Calculated properties

crystal & space group & system & functional & isomer shift (IS) at the Sn site relative to CaSnO3 or SnO2 [mm/s] & Sn quadrupole splitting [mm/s] & electric field gradient Vzz at Sn [×10²¹ V/m²] & quadrupole asymmetry parameter for tin \\
\hline
HoAuSn & P63mc, no. 186 & 119Sn Mössbauer spectrum & r2SCAN & 1.67 & -0.72 & 8.63 & 0.00 \\
CaAu3AlSn & C2/c, no. 15 & 119Sn Mössbauer spectrum & r2SCAN & 2.28 & -1.67 & 19.9 & 0.23 \\